Compound  Space group  Case  Method  Remark  Result
Na₂NiVF₇  Imma, #74  neutral vanadium antisite on the Ni site, supercell of 44 atoms  r2SCAN meta-GGA  not the ground state; doubtful: two programs disagree under PBEsol  M_tot per cell 17 μB
Ru₃Co₃CuNi  Pmm2, #25  -  DFT (PBEsol)  -  a-axis lattice constant 4.124 Å; b-axis length 5.107 Å; unit-cell edge length c 4.452 Å; crystal density 10.67 g/cc; mean nearest-neighbour distance 2.495 Å; average distance from Cu to its 12 nearest neighbors 2.548 Å
TiNbWAl  P4mm  (110) surface, 4.6 Å film  PBEsol+DMFT  -  largest screened d-shell local moment in the paramagnetic phase 0.174 μB; largest instantaneous d-shell magnetic moment 1.761 μB; quasiparticle mass enhancement 1.101
CoGaGe  Pnma, #62  point defect Al(Co), 1 out of 8  PET-OMat-S (machine-learned potential)  -  substitution energy E_sub 1.18 eV
YSI  -  point defect Se(S) in a sheet, 1 out of 12  DFT (PBEsol)  -  E_vac − E_VBM 6.52 eV
InAl₅As₃Sb₃  P3m1, #156  neutral point defect Al(Sb) (site 3 of 3), supercell of 36 atoms  DFT (PBEsol)  doubtful: the moment doesn't fit the electron count, so bands are partly filled on this k-mesh  M_tot per cell 0.667 μB; maximum site-projected spin moment 0.048 μB
iodine  P2/c, #13  neutral point defect v(I) (site 2 of 2), 32-atom simulation cell, with respect to the elemental phases  HSE06+D3(BJ)  doubtful: it includes the strain energy of another functional's geometry  ΔEf 1.74 eV
Zr5C4N  Immm  (010) surface, 4.6 Å film  r²SCAN+SOC  -  electronic DOS in a window of about ±0.2 eV centered on the Fermi energy 0.277 states/eV per atom
Y3AlO6  R-3  neutral Y vacancy, 40-atom cell  HSE06 hybrid DFT  -  calculated widest band gap in the vicinity of the Fermi level 3.933 eV; calculated gap between the highest occupied and lowest unoccupied levels 1.244 eV; M_tot per cell 3 μB; maximum site-projected spin moment 0.619 μB
HfWCr4  F-43m  -  HSEsol  -  electronic DOS in a window of about ±0.4 eV centered on the Fermi energy 0.585 states/eV per atom
scandium monoselenide(112̄0) surface  P6̄m2, #187  film 5.4 angstroms in thickness  DFT (PBEsol)  -  electronic DOS in a window of about ±0.2 eV centered on the Fermi energy 0.831 states/eV per atom
HfNi₂Si₂  I4/mmm, #139  point defect Bi(Hf), 1 out of 5  DFT-LDA  doubtful: it includes the strain energy of another functional's geometry  substitution energy E_sub 4.29 eV